formula, space group, system, method, Seebeck coefficient at 600 K (doping 1e+18 per cm³) [μV/K], Seebeck coefficient at 600 K (doping 1e+19 per cm³) [μV/K], Seebeck coefficient at 600 K (doping 1e+20 per cm³) [μV/K], Seebeck coefficient at 600 K (doping 1e+21 per cm³) [μV/K]
YScO2Te, P21/m, free carriers (electrons), r²SCAN + SOC, -617, -419, -229, -91